| crystal | system | method | atoms-in-molecules (AIM) charge of the reacting Ti atom at the transition state [e] | atoms-in-molecules (AIM) charge of the reacting N atom at the transition state [e] | atoms-in-molecules (AIM) charge of the reacting C atom at the transition state [e] | atoms-in-molecules (AIM) charge of the reacting H atom at the transition state [e] |
|---|---|---|---|---|---|---|
| bare TiN(100) | reaction RuCpEt(CO)2 → C9H9O2Ru* + H* (by C-H scission, with the H going to the surface's N; RuCpEt(CO)2 = dicarbonyl(cyclopentadienyl)(ethyl)ruthenium), 1.16 nm² cell | r2SCAN+rVV10 | 1.86 | -1.74 | -0.42 | 0.34 |